We ran r²SCANh on rock-salt RbI and found that its static permittivity is 4.8. In the lab, it shows a static permittivity of 4.9 (single crystal, 293 K, at 1 kHz).

We ran SCAN on CdCu₂SiS₄ in Pmn2₁ and found that its energy of formation is -0.63 eV per atom.

When β-Mo₂Bi₂O₉ is calculated with rVV10, the energy of formation is -1.91 eV per atom.

When rock-salt BaO in Fm-3m is calculated with r²SCAN, the static permittivity is 58.9. In experiments on it, the static permittivity is 34 (rocksalt).